titanium iron ruthenium germanide Ti3Fe5RuGe3 in Imm2, No. 44 by BEEF-vdW => bulk modulus 210 GPa
Ti2Ir5Rh intermetallic in I4/mmm, No. 139 by PET-MAD-S 1.6 (machine-learned potential) => bulk modulus 254 GPa
hafnium titanium antimonide HfTi2Sb in Cmcm, No. 63 by PET-MAD-S 1.6 (machine-learned potential) => bulk modulus 107 GPa
Ce6CoSn2 intermetallic in P-62m, No. 189 by PET-OMat-S (machine-learned potential) => bulk modulus 38 GPa
Ti2Ta5 intermetallic in I4/mmm, No. 139 by GGA-PBEsol => bulk modulus 171 GPa
NbAu2 intermetallic in I4/mmm, No. 139 by GGA-PBEsol => bulk modulus 188 GPa
calcium rhodium gallium germanide CaRh2GaGe in I4mm, No. 107 by MACE-MPA-0 (machine-learned potential) => bulk modulus 79 GPa
strontium calcium magnesium germanide SrCaMg8Ge6 in I4/mmm, No. 139 by MACE-MPA-0 (machine-learned potential) => bulk modulus 48 GPa
molybdenum arsenide Mo3As in Pm-3n, No. 223 by SG4 => bulk modulus 258 GPa
scandium iron cobalt carbide ScFeCo2C in P4/mmm, No. 123 by GGA-PBEsol => bulk modulus 235 GPa
MgRuIn2 intermetallic in Cmcm, No. 63 by GGA-PBEsol => bulk modulus 88 GPa
Hg3S2Te in Cc, No. 9 by PET-OMAD-S (machine-learned potential) => bulk modulus 50 GPa
ScPd6Ga2 intermetallic in C2/m, No. 12 by GGA-PBEsol => bulk modulus 165 GPa
indium aluminum phosphide In7AlP8 in Fmm2, No. 42 by GGA-PBEsol => bulk modulus 69 GPa
BiPbO2F in P2_1/m, No. 11 by GGA-PBEsol => bulk modulus 54 GPa
Cu2Au6In in Immm by PET-MAD-S 1.6 (machine-learned potential) => bulk modulus 107 GPa
sodium lead iridium hydride NaPbIrH6 in F-43m, No. 216 by GGA-PBEsol => bulk modulus 44 GPa
Y5Ag in P4/mmm by PET-MAD-S 1.6 (machine-learned potential) => bulk modulus 42 GPa
cesium rubidium strontium antimonide Cs3RbSr4Sb4 in I4mm, No. 107 by PET-OMAD-S (machine-learned potential) => bulk modulus 16 GPa
Ca2Fe3RuSi2P2 in C2 by PET-OMat-S (machine-learned potential) => bulk modulus 104 GPa
Hg4Cd2Mg2TeSe7 in I4mm, No. 107 by PET-OMat-S (machine-learned potential) => bulk modulus 50 GPa
La4Ni5PtMn2Si8 in I-42m by SevenNet-l3i5 (machine-learned potential) => bulk modulus 104 GPa
Ba3SrO3 in R3m by GGA-PBEsol => bulk modulus 37 GPa
SrZn2Al2 intermetallic in I4/mmm, No. 139 by GGA-PBEsol => bulk modulus 63 GPa